Computed values

crystal, system, functional, remark, switching barrier from the polar form [meV per 5-atom cell], "switching barrier, reversed → polar form [meV per 5-atom cell]"
monolayer In2S2Se in the α-In2Se3 structure with atomic sequence S–In–S–In–Se from bottom to top, "uniform polarization switching, lattice not relaxed along the path, polar form with fourfold metal below", r2SCAN+rVV10, not checked against measurements, 36.99, 38.00